Formula & Symmetry & Case & Functional & Remark & Result \\
\hline
gaseous SeH(NH2) & - & name: amidohydridoselenium & ωB97M-V without VV10//ωB97X-D3(BJ) & - & dipole moment 1.74 D \\
Dy$_2$O$_3$ & Ia-3, cubic & Cl interstitial (Cl$_{i}$) & r2SCAN with HSE06 band edges & a lower state may be missing; the guest may have taken a host atom's site; a charge may not be stable; such peaks were too low in GaN & emission peak if radiative (electron capture at charge 0) 2.53 eV \\